Calculated properties

formula & space group & system & method & remark & result \\
\hline
surface step CH₂CHCH* + O* → CH₂CHC* + OH* on the (111) face of iridium & - & - & optB88-vdW//rev-vdW-DF2 & not checked against measurements & reaction energy (each species adsorbed separately) 0.09 eV \\
Si(111), with one H on each top Si atom & - & ordered monolayer of the alkene C14H28 (Si-H* + R-CH=CH2 → Si-CH2CH2R*, R = dodecyl), 5.21 molecules per nm², 2 per cell & r2SCAN+rVV10 on rev-vdW-DF2 geometries & not checked against measurements & reaction energy per molecule (from the uncoated surface and the gas, negative if favourable) -1.87 eV \\
aqueous [B(C2O4)(OH)(H2O)] & - & tetrahedral, singlet, ligand bound by 2 carboxyl O; ligand, in any protonation state: oxalate & ωB97M-V/SMD//B3LYP-D4 with no outer waters & - & lowest Wiberg bond order from B to the ligand's carboxyl O 0.68; highest Wiberg bond order from B to the ligand's carboxyl O 0.69; Wiberg bond order from B to hydroxide 0.96; Wiberg bond order from B to water 0.58 \\
polar o-ZrO₂ with 6.25% of the cations replaced by Fe and 1.56% of the O sites left vacant as compensation & - & stress-free, one quasi-random Zr30Fe2O63 cell, uniform polarization reversal with the polar and spacer layers swapping roles & DFT (LDA) & not checked against measurements & switching barrier 36.5 meV per formula unit; energy of the reversed state relative to the start, with the dopants left in place 20.1 meV per formula unit; spontaneous polarization (half the charge switched along c) 50.5 μC/cm² \\
gas-phase reaction Cu(hfac)2 → Cu(hfac)(CF3) + CF3C(O)CHCO & - & hfac: hexafluoroacetylacetonate & rev-vdW-DF2//PBE0-D3(BJ) & the same calculation in ωB97M-V missed its lab check on main-group barriers; the saddle lies below the separated products; a bond opens before this saddle, over an unknown barrier & activation enthalpy at 298 K (one step) 199.7 kJ/mol \\
Mo & Im-3m & Pt migration by the vacancy mechanism, path: the lowest for long-range travel, on Mo's site, paired with a vacancy of Mo & DFT-r2SCAN & a rival form or path lies close; the same calculation in PBEsol missed its lab check & lowest principal value of the saddle's elastic dipole less the ground state's orientation average (positive if it expands the crystal) -3.2 eV; middle principal value of the saddle's elastic dipole less the ground state's orientation average (positive if it expands the crystal) 0.8 eV; highest principal value of the saddle's elastic dipole less the ground state's orientation average (positive if it expands the crystal) 4.9 eV \\
slab model of the orthorhombic Pca21 Hf₀.₅Zr₀.₅O₂ (011) surface (free-standing, 8 cation layers) & - & polar axis c, Hf and Zr in alternate planes, with 1 H2O taken up on each face per 37 Å² cell & one-shot HSE06 on r2SCAN+rVV10 orbitals and geometries & not checked against measurements; it may have no barrier to the lower form; sensitive to the arrangement of H; only metastable; the k-mesh can miss a band edge & ionisation energy (polarization's positive face) 6.10 eV; ionisation energy (polarization's negative face) 8.10 eV; electron affinity (polarization's positive face) 1.59 eV; electron affinity (polarization's negative face) 3.60 eV; computed band gap (counting any surface states) 4.5 eV \\
alpha-Al₂O₃ & - & F atom occupying an O lattice site (F_O), charge +1, atom: Al with 5 O at 1.83 to 1.95 Å and 1 F at 1.94 Å, 1.9 Å from the defect & HSE06 ΔSCF on r2SCAN geometries & such values missed their lab check, which had only other elements & core-level Al 2p binding-energy shift (relative to the perfect crystal) 0.79 eV \\